[DFT (PBE)] Bi2 Ge1 Te4, 2D sheet, in-plane strain: +2%, biaxial: valence band maximum below the vacuum level = 5.25 eV